Calculated properties

Formula, Space group, Theory, Result
CdTh(AsO4)2, I-4m2, r2SCAN, me* in the ab plane 0.44 m0; electron m* (∥ c) 0.37 m0
Li4BiCuO6, C2, r2SCAN, electron effective mass along b 7.2 m0; electron mass 4° off the a-axis 9.5 m0; me* (4° from c*) 38 m0
Rb3PbCr2Cl9, C2, r2SCAN+U+rVV10, conduction-band effective mass along the [101] axis 0.50 m0; electron effective mass at 19° from [10−1] 3.4 m0; electron effective mass along b 5.6 m0
ZnMnF6, P-31c, r2SCAN+U, me* in the ab plane 2.9 m0; electron m* (∥ c) 1.7 m0
CdAlRhO4, P4122, r2SCAN, me* in the ab plane 0.46 m0; electron m* (∥ c) 0.41 m0
BaLaAgTe3, P21/m, r2SCAN+rVV10, electron effective mass along b 0.31 m0; electron mass 2° off the a-axis 0.40 m0; me* (2° from c*) 9.1 m0
C12H32N2O9, C2, r2SCAN+rVV10, electron m* at 17° relative to the c axis 2.6 m0; conduction-band effective mass 17° off the bc-plane normal 4.0 m0; electron effective mass along b 10 m0
CeOI2, R3m, r2SCAN+rVV10, me* in the ab plane 48 m0; electron m* (∥ c) 44 m0